DFT results

1. LiAm3TaO6 [R-3c]: DFT (r2SCAN) basal-plane hole effective mass 16 m₀, m*h,∥c 16 m₀
2. SnSe5 [C2/m]: r²SCAN+rVV10 hole effective mass along the b axis 0.34 m₀, hole effective mass at 29 degrees from the direction perpendicular to the bc plane 0.74 m₀, hole effective mass at 29 degrees from the crystallographic c direction 0.97 m₀
3. C10H22Br2N2 [C2/c]: r²SCAN+rVV10 hole effective mass at 6 degrees from the direction perpendicular to the bc plane 6.2 m₀, hole effective mass along the b axis 18 m₀, hole effective mass at 6 degrees from the crystallographic c direction 48 m₀
4. Sr4Se3S [P4/mmm]: r²SCAN+rVV10 basal-plane hole effective mass 0.67 m₀, m*h,∥c 1.6 m₀
5. Ba2SnS4 [Ama2]: r²SCAN+rVV10 hole effective mass along the a axis 0.90 m₀, m*h,∥c 1.7 m₀, hole effective mass along the b axis 2.8 m₀
6. NaMgMoF6 [P-31c]: r²SCAN+U basal-plane hole effective mass 44 m₀
7. AlVCl6 [C2/c]: r²SCAN+U+rVV10 hole effective mass along the b axis 6.3 m₀, hole effective mass along the a axis 12 m₀, m*h,∥c 32 m₀
8. SnCO3 [Pnma]: r²SCAN+rVV10 hole effective mass along the b axis 1.4 m₀, hole effective mass along the a axis 1.8 m₀, m*h,∥c 1.9 m₀
9. FrCu2Cl6 [C2/m]: r²SCAN+rVV10 hole effective mass at 3 degrees from the crystallographic c direction 2.8 m₀, hole effective mass at 3 degrees from the direction perpendicular to the bc plane 16 m₀
10. AsTeS3 [P21/c]: r²SCAN+rVV10 hole effective mass along the b axis 0.24 m₀, hole effective mass perpendicular to the bc plane 0.58 m₀, m*h,∥c 1.3 m₀
11. BaBe2Cl6 [C2/c]: r²SCAN+rVV10 mh* along [10−1] 1.2 m₀, effective hole mass along a direction tilted 23° from the normal to the a–b plane 7.0 m₀, hole effective mass along the b axis 43 m₀
12. C2H5KN3O3PS2 [P-1]: r²SCAN+rVV10 hole eff. mass (5° from a) 5.3 m₀, hole eff. mass (21° from [011]) 14 m₀, hole eff. mass (7° from [01−1]) 50 m₀
13. SrRuOsO6 [P312]: DFT (r2SCAN) basal-plane hole effective mass 0.68 m₀, m*h,∥c 2.3 m₀
14. Rb2TbYS4 [P2/m]: r²SCAN+rVV10 hole effective mass along the b axis 0.64 m₀, hole effective mass along the a axis 0.65 m₀, hole effective mass perpendicular to the ab plane 4.3 m₀
15. Cu2UO2(AsO4)2 [C2/m]: DFT (r2SCAN) hole eff. mass (22° from [101]) 2.5 m₀, hole effective mass along the b axis 6.7 m₀, hole effective mass at 23 degrees from the crystallographic c direction 38 m₀
16. CaMg5P4 [P-3m1]: DFT (r2SCAN) basal-plane hole effective mass 1.3 m₀, m*h,∥c 0.19 m₀
17. LiBaNpN3 [Cmcm]: DFT (r2SCAN) m*h,∥c 1.8 m₀, hole effective mass along the a axis 3.0 m₀, hole effective mass along the b axis 4.9 m₀
18. CuSeO4 [P-1]: DFT (r2SCAN) hole effective mass at 26 degrees from the direction perpendicular to the bc plane 3.4 m₀, hole eff. mass (11° from [111]) 7.5 m₀, hole effective mass mh* at 18° from the b* axis 11 m₀
19. Li2UV2S6 [C2/m]: DFT (r2SCAN) hole effective mass along the b axis 1.4 m₀, hole eff. mass (14° from a) 6.8 m₀, effective hole mass along a direction tilted 14° from the normal to the a–b plane 13 m₀
20. C12H18N2O2 [C2/c]: r²SCAN+rVV10 m*h,∥c 3.3 m₀
21. C12H12ClNO3 [P-1]: r²SCAN+rVV10 effective hole mass along a direction tilted 7° from the normal to the a–b plane 1.5 m₀, hole effective mass mh* at 4° from [010] 7.8 m₀
22. LaInO3 [Imma]: DFT (r2SCAN) hole effective mass along the a axis 0.54 m₀, m*h,∥c 0.81 m₀, hole effective mass along the b axis 36 m₀
23. Ac2PH2I [P-3m1]: DFT (r2SCAN) basal-plane hole effective mass 0.37 m₀
24. LaPSe [Pnma]: r²SCAN+rVV10 hole effective mass along the a axis 1.3 m₀, hole effective mass along the b axis 5.3 m₀, m*h,∥c 11 m₀
25. CaMgPuO6 [P-31c]: DFT (r2SCAN) basal-plane hole effective mass 6.5 m₀, m*h,∥c 2.9 m₀
26. Na9FeMo6O24 [R-3]: r²SCAN+U basal-plane hole effective mass 22 m₀, m*h,∥c 14 m₀
27. C19H16FN3O [P-1]: r²SCAN+rVV10 hole effective mass mh* at 4° from [010] 38 m₀
28. C10H18O4Sn2 [P-1]: r²SCAN+rVV10 hole eff. mass (28° from [111]) 2.2 m₀, hole eff. mass (14° from [01−1]) 3.2 m₀, hole eff. mass (16° from [1−1−1]) 40 m₀
29. Sm2Ti2O5S2 [I4/mmm]: DFT (r2SCAN) basal-plane hole effective mass 0.48 m₀
30. Li3Ho2YTe6 [C2/m]: r²SCAN+rVV10 hole effective mass perpendicular to the ab plane 0.36 m₀, hole effective mass along the b axis 0.87 m₀, hole effective mass along the a axis 0.89 m₀
31. Tl6TeS2 [P31m]: r²SCAN+rVV10 basal-plane hole effective mass 2.6 m₀, m*h,∥c 0.19 m₀
32. Ti3PoCl7 [P3m1]: r²SCAN+U+rVV10 basal-plane hole effective mass 2.5 m₀, m*h,∥c 5.0 m₀